Calculated properties

compound & symmetry & case & functional & average nearest-neighbour interatomic distance [Å] & slab thickness between the outermost nuclei [Å] & minimum interatomic distance [Å] \\
\hline
(010) NbRuP surface & Pnma, No. 62 & film thickness 7.4 Å & r2SCAN & 2.417 & 5.719 & 2.275 \\
(100) MgInAl surface & P4/nmm, No. 129 & film thickness 6.2 Å & r2SCAN & 2.932 & 5.114 & 2.818 \\
(001) TeSe surface & P2$_{1}$2$_{1}$2$_{1}$, No. 19 & film thickness 16.8 Å & PBEsol & 2.567 & 15.20 & 2.526 \\
Cu2Ni3Ge2 & R-3m & (10-11) surface, 10.1 Å film & r2SCAN & 2.365 & 9.463 & 2.231 \\
(010) AgZnGaTe$_{3}$ surface & Cm, No. 8 & film thickness 4.3 Å & HSE06 & 2.591 & 2.775 & 2.542 \\
PdGaAl & I4mm & (100) surface, 5.0 Å film & r2SCAN & 2.620 & 3.508 & 2.584 \\
CrTiCN & P4mm & (100) surface, 10.3 Å film & PBEsol & 1.989 & 8.967 & 1.888 \\
(100) Cd$_{5}$S$_{2}$Se$_{3}$ surface & Imm2, No. 44 & film thickness 6.3 Å & HSE06 & 2.540 & 4.696 & 2.471 \\